First-principles data

AlPON2 (C2/m), temperature: 300, grain: 20, mass of: Al, mass: 39.5
functional: Boltzmann equation in PET-MAD, on a structure that the potential relaxed and DFT didn't, with Al's mass set to 39.5
κ_C/(κ_P + κ_C) at T = 300 K (MLIP-based phonon BTE, mass substitution on one element): 0.54 %
four-phonon scattering fraction for heat-carrying phonons at 300 K (BTE, MLIP, one element's mass changed): 3.0 %
mean free path above which phonons carry half of the heat at 300 K (Boltzmann transport equation, machine-learned potential, altered mass for one element): 101.1 nm
a-axis lattice thermal conductivity at 300 K (BTE, machine-learned potential, atomic mass of one element modified): 37.39 W m⁻¹ K⁻¹
lattice thermal conductivity along the b axis at 300 K from the Boltzmann transport equation using a machine-learning potential with the atomic mass of one element changed: 69.44 W m⁻¹ K⁻¹
κ_lat,c (300 K, BTE, ML potential, mass substitution on one element): 49.83 W m⁻¹ K⁻¹

hexagonal NaTaO₂ (P6₃/mmc, no. 194)
functional: hybrid DFT (HSE06)
calculated minimum direct band gap: 2.38 eV
calculated E_g^SOC: 2.29 eV

trigonal Ti₂SnO₆ (P3̄1m, no. 162)
functional: DFT (r2SCAN)
volume per atom: 10.8 Å³ per atom

monoclinic scandium disilicate (P2₁/c, no. 14)
functional: r2SCAN, of the electrons alone, at long wavelengths
birefringence magnitude: 0.061
refraction index: 1.835
experiment: Sc2Si2O7 (thortveitite, C2/m): refractive index = 1.756 (single crystal, at 589 nm, least principal value)

B3 beryllium telluride, temperature: 300
functional: hybrid DFT (HSE06)
largest principal value of the lattice thermal conductivity tensor at 300 K (HSE06, phonon BTE): 87.17 W m⁻¹ K⁻¹
average isotopically pure lattice thermal conductivity at 300 K (BTE, HSE06): 189.67 W m⁻¹ K⁻¹
HSE06-BTE ratio of four-phonon to total scattering for heat-conducting modes at T = 300 K: 10.4 %
phonon mean free path at 50% cumulative lattice thermal conductivity at 300 K (BTE, HSE06): 185.9 nm
300 K lattice thermal conductivity (LTC) along a from the Peierls–Boltzmann equation using HSE06: 87.17 W m⁻¹ K⁻¹
HSE06-BTE κ_l ∥ b at 300 K: 87.17 W m⁻¹ K⁻¹

TmGaSi (I41md)
functional: DFT (r2SCAN)
remark: 4f moments left out
magnetic moment: 0.00 μB/atom

triclinic Cr₂SiO₅ (P1̄, no. 2)
functional: hybrid DFT (HSE06)
calculated minimum direct band gap: 4.44 eV

orthorhombic Sc₄As₃S (Cmmm, no. 65)
functional: r2SCAN with the coupling to phonons
Sommerfeld constant from r2SCAN with any spin-orbit coupling correction included: 5.26 mJ/(mol K²)

orthorhombic Hg₂TiO₄ (Fddd, no. 70)
functional: r2SCAN+U
ρ: 7.73 g/cm3
E_hull (compound itself excluded from the hull): 70 meV/atom

orthorhombic DyNiSn (Pnma, no. 62)
functional: DFT (r2SCAN)
minimum over directions of the r2SCAN phonon-limited resistivity ρ at 300 K: 26.66 μΩ cm

rhombohedral TaNbC₂ (R3̄m, no. 166), spin-orbit: if heavy
functional: Ziman's formula (on r2SCAN's electron-phonon coupling, with PBEsol's spin-orbit correction)
phonon-limited TCR at 300 K (r2SCAN, including any SOC correction): 0.398 % per K

Cu9Be4AuSi4B2S20 (P1)
functional: DFT (r2SCAN)
magnetic moment: 0.00 μB/atom